amorphous-phase InGaZnO4, Zn atom (bonded to 4 O; to 5 O without the defect; 3.78 Å from the defect) at an O vacancy holding two H (charge +2; as one H on metal and a hydroxyl; the missing O was bonded to 2 In, 1 Ga and 1 Zn; nearest metals In at 2.0 Å, Zn at 2.1 Å, Ga at 2.3 Å, In at 2.8 Å and Zn at 3.2 Å) by LAK on r2SCAN geometries (remark: such values missed their lab check; a learned potential made the glass) -> quadrupole coupling C_Q of ⁶⁷Zn -23.5 MHz